Computed values

ErRh₂Si₃ (213̄1) surface [#191] by PBEsol => surface energy 1.54 J/m2
AlCrO3 [R32], (11-23) surface by r2SCAN => surface energy 2.11 J/m2